{"compound": "HF-covered Si(111):H (one H atop each top-layer Si atom, 0.9 adsorbed HF per nm²)", "system": "surface area of 1.15 nm² per cell", "method": "rev-vdW-DF2//r²SCAN+rVV10", "remark": "a rebuilt layer, which a real surface needn't reach; r2SCAN+rVV10 missed its lab check on level shifts", "modification-induced vacuum level shift, measured against the potential deep inside the slab [eV]": 0.38}